{"compound": "monoclinic Ca6PN2Br3", "space_group": "C2/m", "method": "DFT-r2SCAN", "energy separation ΔE to the next valence band [eV]": 0.01}
{"compound": "BaHfS3", "space_group": "R-3", "method": "r2SCAN+rVV10", "energy separation ΔE to the next valence band [eV]": 0.03}
{"compound": "trigonal RbBiZnF6", "space_group": "P-31c", "method": "DFT-r2SCAN", "energy separation ΔE to the next valence band [eV]": 0.00}
{"compound": "monoclinic Tl2TbBiS4", "space_group": "P2/m", "method": "r2SCAN+rVV10", "energy separation ΔE to the next valence band [eV]": 1.05}
{"compound": "tetragonal CeOF2", "space_group": "P4/mmm", "method": "DFT-r2SCAN", "energy separation ΔE to the next valence band [eV]": 0.95}
{"compound": "monoclinic CsTm(SeO3)Cl2", "space_group": "P2_1/c", "method": "DFT-r2SCAN", "energy separation ΔE to the next valence band [eV]": 0.00}
{"compound": "monoclinic Sc2GeO5", "space_group": "C2/c", "method": "DFT-r2SCAN", "energy separation ΔE to the next valence band [eV]": 0.00}
{"compound": "monoclinic Sn(NH2)2F2", "space_group": "C2/m", "method": "r2SCAN+rVV10", "energy separation ΔE to the next valence band [eV]": 1.15}
{"compound": "tetragonal Cs2TlCd2Cl7", "space_group": "I4/mmm", "method": "r2SCAN+rVV10", "energy separation ΔE to the next valence band [eV]": 0.02}
{"compound": "orthorhombic CoAsTe", "space_group": "Pbca", "method": "DFT-r2SCAN", "energy separation ΔE to the next valence band [eV]": 0.00}
{"compound": "La5As2O10Cl", "space_group": "C2/m", "method": "DFT-r2SCAN", "energy separation ΔE to the next valence band [eV]": 0.14}
{"compound": "hexagonal LiTlSeO4", "space_group": "P6_3", "method": "DFT-r2SCAN", "energy separation ΔE to the next valence band [eV]": 0.02}
{"compound": "triclinic C28H37N3O9", "space_group": "P1", "method": "r2SCAN+rVV10", "energy separation ΔE to the next valence band [eV]": 0.81}
{"compound": "NaBiGe2Cl8", "space_group": "P-1", "method": "r2SCAN+rVV10", "energy separation ΔE to the next valence band [eV]": 0.28}
{"compound": "cubic Tl2TiBr6", "space_group": "Fm-3m", "method": "r2SCAN+rVV10", "energy separation ΔE to the next valence band [eV]": 0.00}
{"compound": "monoclinic CsNaZnTe2", "space_group": "C2/c", "method": "r2SCAN+rVV10", "energy separation ΔE to the next valence band [eV]": 0.02}
{"compound": "C17H14N2O2", "space_group": "P-1", "method": "r2SCAN+rVV10", "energy separation ΔE to the next valence band [eV]": 0.03}
{"compound": "orthorhombic ordered Rb1.5Li0.5S", "space_group": "Ibam", "method": "r2SCAN+rVV10", "energy separation ΔE to the next valence band [eV]": 0.00}
{"compound": "tetragonal ordered Cd0.5Zn0.5Te", "space_group": "P-4m2", "method": "r2SCAN+rVV10", "energy separation ΔE to the next valence band [eV]": 0.00}
{"compound": "BaAl4Te7", "space_group": "Pc", "method": "r2SCAN+rVV10", "energy separation ΔE to the next valence band [eV]": 0.00}
{"compound": "monoclinic LiSrAsS3", "space_group": "P2_1/c", "method": "DFT-r2SCAN", "energy separation ΔE to the next valence band [eV]": 0.03}
{"compound": "rhombohedral KLaSe2", "space_group": "R-3m", "method": "r2SCAN+rVV10", "energy separation ΔE to the next valence band [eV]": 0.00}
{"compound": "perovskite KZnF3", "space_group": "Pm-3m", "method": "DFT-r2SCAN", "energy separation ΔE to the next valence band [eV]": 0.00}
{"compound": "tetragonal SrH2Br4", "space_group": "I-42d", "method": "r2SCAN+rVV10", "energy separation ΔE to the next valence band [eV]": 0.03}
{"compound": "tetragonal Ag3Zn2F7", "space_group": "I4/mmm", "method": "DFT-r2SCAN", "energy separation ΔE to the next valence band [eV]": 0.00}
{"compound": "cubic Mg6GeO8", "space_group": "Fm-3m", "method": "DFT-r2SCAN", "energy separation ΔE to the next valence band [eV]": 0.00}
{"compound": "monoclinic CsH2PO3Se", "space_group": "Cm", "method": "DFT-r2SCAN", "energy separation ΔE to the next valence band [eV]": 0.00}
{"compound": "tetragonal Sr2HfGeO6", "space_group": "P4/mmm", "method": "DFT-r2SCAN", "energy separation ΔE to the next valence band [eV]": 0.00}
{"compound": "triclinic SrGa2(P2O7)2", "space_group": "P-1", "method": "DFT-r2SCAN", "energy separation ΔE to the next valence band [eV]": 0.00}
{"compound": "monoclinic TlNbCl6", "space_group": "C2/c", "method": "r2SCAN+rVV10", "energy separation ΔE to the next valence band [eV]": 0.00}
{"compound": "rhombohedral LiPaSb2S6", "space_group": "R3", "method": "r2SCAN+rVV10", "energy separation ΔE to the next valence band [eV]": 0.06}
{"compound": "monoclinic C17H17NO2S", "space_group": "P2_1", "method": "r2SCAN+rVV10", "energy separation ΔE to the next valence band [eV]": 0.00}